Computed values

crystal; space group; system; lab value; theory; remark; result
ordered PtGe₀.₅Si₀.₅; Pmma; (100) surface plane, 7.4 Å film; -; PBEsol; doubtful; WF 5.01 eV
hexagonal antiperovskite BiBa₃N; -; -; -; PBEsol; -; computed E_LUMO − E_HOMO 0.622 eV
TiNbRu₂; Fm3̄m; (110) surface plane, 6.6 Å film; -; LDA; doubtful: it includes the strain energy of another functional's geometry; specific surface energy 2.72 J/m2
zincblende InN; -; Pb_In defect, 1 in 16; undoped InN (zincblende, F-43m): band gap 0.61 eV (direct); PW91; -; "computed max. energy gap near EF 0.282 eV; computed E_LUMO − E_HOMO 0.000 eV"
MgF₂; -; (100)-cut slab, about 9 Å thick; -; PBEsol; -; electron affinity 3.19 eV
MgCdZn4O6; P1; -; -; mBJ; -; "computed max. energy gap near EF 2.532 eV; computed E_LUMO − E_HOMO 2.532 eV"
ordered Ga₀.₆Al₀.₄As₀.₂Sb₀.₈; Imm2; -; -; PBE; -; harmonic average of the effective mass of holes over crystal directions 0.078 m0
In; I4/mmm; (001) surface plane, 9.1 Å film; In (tetragonal, I4/mmm): work function 4.12 eV; LDA; -; WF 4.20 eV